HSE06 hybrid DFT run on Mn4SnC2As (P-6m2), on the lattice of Mn4GeC2As finished: calculated band gap = 0.0 eV
DFT (PBEsol) run on dhcp Al (P63/mmc) finished: lowest zone-centre optic mode frequency (negative when imaginary) = 84.86 cm^-1